First-principles data

Q: What does r²SCAN give for an O atom (bonded to 2 In and 2 Zn at 1.91 to 2.20 Å) in amorphous In-Zn-O with In:Zn = 1:5 (pristine structure from quench run 4) (remark: such values missed their lab check; a learned potential made the glass; the sign means little, as η is near 1)?
A: The quadrupole coupling C_Q of ¹⁷O is 1.20 MHz and the field-gradient asymmetry η is 0.98.

Q: What does G0W0@ωB97X-D3(BJ)//ωB97X-D3(BJ) give for gaseous SeMe(NEt2) (name: (diethylamido)(methyl)selenium)?
A: The binding energy of occupied level 13 (counted from the highest, with levels of like energy grouped) is 16.3 eV and the binding energy of occupied level 14 (counted from the highest, with levels of like energy grouped) is 18.4 eV.